Calculated properties

crystal  case  theory  proportion of Rh 4d character in the extra electron's orbital at the fragmented anion geometry [%]  proportion of C 2p character in the extra electron's orbital at the fragmented anion geometry [%]  proportion of O 2p character in the extra electron's orbital at the fragmented anion geometry [%]  rms radius of the added electron's orbital after fragmentation of the anion [angstrom]
gaseous RhCp(CO)(N2)  name: carbonyl(cyclopentadienyl)(dinitrogen)rhodium  ωB97M-V//ωB97X-D3(BJ)  62  32  4  1.8